DFT results

According to DFT (r2SCAN), orthorhombic PdUSe3 (Pnma) has an imaginary dielectric function ε_2 (interband only) at 0.5 eV of 13, an imaginary dielectric function ε_2 (interband only) at 0.75 eV of 11, an imaginary dielectric function ε_2 (interband only) at 1 eV of 12, an imaginary dielectric function ε_2 (interband only) at 1.25 eV of 12, an imaginary dielectric function ε_2 (interband only) at 1.5 eV of 11 and an imaginary dielectric function ε_2 (interband only) at 2 eV of 14.
According to DFT (r2SCAN), cubic MgVRuIr (F-43m) has an imaginary dielectric function ε_2 (interband only) at 3 eV of 31 and an imaginary dielectric function ε_2 (interband only) at 5 eV of 9.2.
According to DFT (r2SCAN), orthorhombic CuScZrSe4 (Imma) has an imaginary dielectric function ε_2 (interband only) at 0.5 eV of 2.7, an imaginary dielectric function ε_2 (interband only) at 0.75 eV of 2.3, an imaginary dielectric function ε_2 (interband only) at 1 eV of 2.2, an imaginary dielectric function ε_2 (interband only) at 1.25 eV of 2.9, an imaginary dielectric function ε_2 (interband only) at 1.5 eV of 4.5 and an imaginary dielectric function ε_2 (interband only) at 2 eV of 13.
According to DFT (r2SCAN), Lu3Cu4Ge4 (Immm) has an imaginary dielectric function ε_2 (interband only) at 0.5 eV of 39, an imaginary dielectric function ε_2 (interband only) at 0.75 eV of 23, an imaginary dielectric function ε_2 (interband only) at 1 eV of 14, an imaginary dielectric function ε_2 (interband only) at 1.25 eV of 14, an imaginary dielectric function ε_2 (interband only) at 1.5 eV of 14 and an imaginary dielectric function ε_2 (interband only) at 2 eV of 18.
According to DFT (r2SCAN), Ag5ZnGa8 (I-4) has an imaginary dielectric function ε_2 (interband only) at 3 eV of 9.0 and an imaginary dielectric function ε_2 (interband only) at 5 eV of 3.3.
According to DFT (r2SCAN), trigonal LaSc2MgPt2 (P-3m1) has an imaginary dielectric function ε_2 (interband only) at 0.5 eV of 53, an imaginary dielectric function ε_2 (interband only) at 0.75 eV of 42, an imaginary dielectric function ε_2 (interband only) at 1 eV of 28, an imaginary dielectric function ε_2 (interband only) at 1.25 eV of 27, an imaginary dielectric function ε_2 (interband only) at 1.5 eV of 20 and an imaginary dielectric function ε_2 (interband only) at 2 eV of 17.
At the DFT (r2SCAN) level, orthorhombic Pd8Sn2S (Immm) shows an imaginary dielectric function ε_2 (interband only) at 0.5 eV of 40, an imaginary dielectric function ε_2 (interband only) at 0.75 eV of 37, an imaginary dielectric function ε_2 (interband only) at 1 eV of 33, an imaginary dielectric function ε_2 (interband only) at 1.25 eV of 27, an imaginary dielectric function ε_2 (interband only) at 1.5 eV of 24 and an imaginary dielectric function ε_2 (interband only) at 2 eV of 22.
At the DFT (r2SCAN) level, tetragonal Ni3RhPt2 (P4/mmm) shows an imaginary dielectric function ε_2 (interband only) at 3 eV of 13 and an imaginary dielectric function ε_2 (interband only) at 5 eV of 5.0.